Simulation summary

Task: estimate the PBEsol result for In3AlP4 (space group P3m1).
Answer: length of lattice vector a 4.075 Å, cell length c 13.40 Å, ρ_calc 4.269 g/cm3, nearest-neighbor distance averaged over all atoms 2.473 Å and shortest interatomic distance 2.370 Å

Q: What does PBE give for ilmenite-type lithium metatantalate?
A: The length of lattice vector a is 5.258 Å and the cell length c is 14.48 Å.

Q: What does PBE+D3(BJ) give for BiSbS3 (space group R3m, No. 160)?
A: The length of lattice vector a is 3.949 Å, the cell length c is 27.30 Å, the ρ_calc is 5.770 g/cm3, the nearest-neighbor distance averaged over all atoms is 2.737 Å and the average interlayer distance d is 9.100 Å.

Q: What does PBEsol give for F(O) (next to 1 Ge and 2 Si) in ordered Ge0.5Si0.5O2 (space group Cmmm, No. 65) (site fraction 1/16)?
A: The length of lattice vector a is 6.080 Å, the unit-cell edge length b is 6.297 Å, the cell length c is 2.841 Å, the average bond length at the dopant site (3 nearest neighbors) is 2.050 Å and the ΔV_atom/V_atom is 4.103 %.